Computed values

Compound	Case	Theory	Result
hydroxylated monoclinic HfO$_2$($\bar{1}$11) surface bearing 2.3 terminal OH and 2.3 bridging OH per nm²	reaction O-H* + AlMeCl2 → O-AlCl2* + CH4 (first ligand exchange), lateral cell size 1.31 nm²	r2SCAN+rVV10	product bond length r(Al–O) for the newly formed bond 1.79 Å
α-cristobalite SiO2(101) with 4.9 single silanols per nm²	reaction O-AlEt(OH)* + H2O → O-Al(OH)2* + C2H6 (co-reactant's ligand exchange; following O-H* + AlEt3 → O-AlEt2* + C2H6 and then O-AlEt2* + H2O → O-AlEt(OH)* + C2H6; the grafted Al is bonded to one O and one OH of the surface), 1.63 nm² cell	r2SCAN+rVV10	product bond length r(Al–O) for the newly formed bond 1.72 Å; product bond length r(H–O) for the newly formed bond 0.99 Å